We ran r²SCAN+rVV10 shifted to the HSE06 gap on C3H3N5O4 [P21/c] and found that its lowest photon energy with direct absorption coefficient α$_{dir}$ ≥ 1 μm⁻¹ is 4.41 eV, its calculated absorption onset energy minus bandgap is 0.09 eV, its lowest photon energy with direct absorption coefficient α$_{dir}$ ≥ 10 μm⁻¹ is 4.45 eV, its optical absorption coefficient for vertical transitions at a wavelength of 589 nm is 0.00 per μm and its limiting efficiency of a 0.5-micrometre-thick solar cell based on the direct absorption spectrum is 0.0 %. When I$_{3}$La$_{3}$Pb [I4$_{1}$32, #214] is calculated with r²SCAN+rVV10, the bare intraband plasma frequency ħω_p is 1.64 eV, the lowest volume plasmon energy E$_{p}$ is 1.27 eV, the optical transparency window width ΔE above the plasmon is 0.00 eV, the percentage of solar radiation absorbed by an opaque slab is 67 %, the luminous transmittance T$_{lum}$ for a 10 nm thin film is 57 % and the interband ε$_{2}$ averaged over 800–2500 nm is 11. When ordered Rb$_{0.5}$Na$_{0.5}$MgAs [P4mm, #99] is calculated with r²SCAN+rVV10, the average QTAIM charge of Rb is 0.72 e, the average QTAIM charge of Na is 0.83 e, the average QTAIM charge of Mg is 1.58 e and the average QTAIM charge of As is -2.35 e. We ran r²SCAN+rVV10 on Bi$_{3}$CeK$_{3}$S$_{8}$ [R$\bar{3}$m, #166] and found that its V/N is 28 Å³/atom. We ran DFT (r2SCAN) on AgAu$_{2}$Ba$_{6}$ [Pnnm, #58] and found that its shortest Ba–Au bond length is 3.29 Å and its shortest Ba–Ag bond length is 3.33 Å. We ran hybrid DFT (HSE06) on Y3Te2Se [C2/m] and found that its calculated E$_{g}$ (with SOC) is 0.00 eV. When the 99Ru Mössbauer spectrum of MgRuRhGe [F-43m] is calculated with DFT (r2SCAN), the Ru isomer shift relative to Ru metal is -0.65 mm/s and the signed quadrupole coupling constant (QCC) of Ru is 0.00 mm/s. We ran DFT (r2SCAN) on Cu$_{2}$InY$_{3}$ [P4/mmm, #123] and found that its interband ε$_{2}$ averaged over 800–2500 nm is 23. When SbScSe [P4/nmm, #129] is calculated with hybrid DFT (HSE06), the calculated E$_{g}$ (with SOC) is 0.00 eV. We ran DFT (r2SCAN) on Ba4B8TeO19 [Cc] and found that its per-atom electron population of the occupied Te(5p) states is 1.3, its Te 5p-band center vs. VBM (occupied states) is -5.36 eV, its per-atom electron population of the occupied O(2p) states is 5.0 and its O 2p-band center vs. VBM (occupied states) is -2.73 eV. We ran DFT (r2SCAN) on pyrochlore Ir$_{2}$O$_{7}$Pb$_{2}$ and found that its electron effective mass for density of states calculations is 2.3 m₀, its effective density of states for electrons at room temperature is 8.5e+19 per cm³, its energy separation between the two lowest conduction bands is 0.42 eV, its hole effective mass is 0.65 m₀, its hole DOS mass m$_{dh}$ is 2.1 m₀ and its effective valence band density of states (300 K) is 7.9e+19 per cm³. When Fe$_{4}$Ni$_{3}$ [I4/mmm, #139] is calculated with DFT (r2SCAN), the electronic density of states at the Fermi level N(E$_{F}$) is 0.94 per eV per atom.